Calculated properties

1. oxygen vacancy near the interface of (1-100)-oriented GaN with SiO2, layer: amorphous SiO2, distance from interface 2: 4.3 Å, bonded atoms: 2 Si: HISS (remark: one site in one model; a metastable level in HSE06; the same calculation in HSE06 missed its lab check) ε(+1/0) − E_VBM, GaN 2.20 eV
2. low-density a-InGaZnO4 (ρ = 5.24 g/cm³), O atom (bonded to 2 Ga and 1 Zn; to 2 Ga and 2 Zn without the defect; 2.44 Å from the defect) at an O vacancy holding two H (charge +2; as one H on metal and a hydroxyl; the missing O was bonded to 2 Ga and 1 Zn; nearest metals Ga at 1.7 Å, Ga at 1.9 Å, In at 4.0 Å, Ga at 4.0 Å and Zn at 4.2 Å): r²SCAN (remark: such values missed their lab check; a learned potential made the glass; the sign means little, as η is near 1) nuclear quadrupole coupling constant C_Q of ¹⁷O -4.41 MHz, EFG asymmetry parameter η 0.90
3. gaseous IrF3(NH2), name: amidotrifluoroiridium: ωB97M-V//ωB97X-D3(BJ) (remark: not checked against measurements) vertical electron affinity 3.12 eV, adiabatic electron affinity EA_ad 3.46 eV, vertical detachment energy of the anion 3.73 eV
4. Hf0.5Zr0.5O2 in the tetragonal P42/nmc structure with Cd replacing 6.25% of the cations, charge-balanced by vacancies on 3.12% of the O sites, cell and ions relaxed to zero stress, single Hf15Zr15Cd2O62 SQS cell: DFT-LDA (remark: not checked against measurements; the tetragonal cell is distorted, and is tetragonal only on average) mean optical dielectric constant 5.30
5. bare Mo(110) surface, bis(ethylbenzene)molybdenum adsorbed on a full inhibitor layer of aniline (bound by aniline → C6H6N* + ½ H2; 2.6 per nm²), less one molecule per cell,, cell footprint 1.54 nm²: r²SCAN+rVV10 nearest-neighbour distance from the molecule's H to surface Mo 1.89 Å, nearest-neighbour distance from the molecule's C to surface Mo 2.30 Å, d_min(Mo_mol–Mo_surf) 2.63 Å, vertical distance of the precursor's Mo above the undisturbed layer's highest heavy atom -0.1 Å, adsorbate net charge from Bader analysis -0.73 e
6. the gas-phase dissociation SbEt3 → SbEt2 + C2H5: PBE0-D3(BJ)//ωB97X-D3(BJ) (remark: not checked against measurements) bond dissociation energy at 0 K 2.29 eV
7. substitution of Si by S at the coherent interface formed by C54 TiSi2(001) and the O-terminated (0001) surface of α-quartz SiO2, substituting on the most open Si site, one solute atom per 0.59 nm², matched at 1:1 surface cells, rotated by 0.1°, SiO2 strained by -2.9% and -3.4%, with a the shortest axis and c the longest: r²SCAN (remark: not checked against measurements; an idealized interface, with no sites tried inside the SiO2) energy change on moving the solute from a substitutional site in bulk TiSi2 to the segregation site -0.85 eV
8. the gas-phase dissociative electron attachment e⁻ + HfCp2Cl2 → HfCp2Cl + Cl⁻: PBE0-D3(BJ)//ωB97X-D3(BJ) (remark: not checked against measurements) thermochemical threshold Eth(0 K) 1.05 eV
9. gas-phase dissociative electron attachment e⁻ + BCl2(NMe3) → BCl2⁻ + NMe3: r²SCAN-D4//ωB97X-D3(BJ) (remark: not checked against measurements) thermochemical threshold Eth(0 K) 0.32 eV
10. gas-phase dissociative electron attachment e⁻ + Se(OEt)2 → Se(OEt) + OEt⁻: B2GP-PLYP-D3(BJ)//ωB97X-D3(BJ) (remark: not checked against measurements) thermochemical threshold Eth(0 K) 0.79 eV
11. antiparallel bilayer of PtSe2 with its upper layer shifted 5/12 of the cell's long diagonal from AbC CbA stacking, at +2% biaxial strain, sites lettered from the bottom, anions in capitals, AbC AcB is at 1/3: r²SCAN+rVV10 (remark: not checked against measurements) energy difference relative to the AbC AcB stacking configuration 16.29 meV per unit cell, interlayer spacing d (between the facing atomic planes) 2.981 Å, electrostatic potential offset between vacuum plateaus (top minus bottom) 54.8 mV
12. reaction AlBr* → Al* + Br* on Al-terminated γ-TiAl(110): r²SCAN+rVV10//rev-vdW-DF2 (remark: the same calculation in rev-vdW-DF2 missed its lab check; the slab's lower magnetic state isn't used) energy barrier for the surface reaction from the adsorbed initial state 1.04 eV, TS energy vs. gas-phase reactant -1.82 eV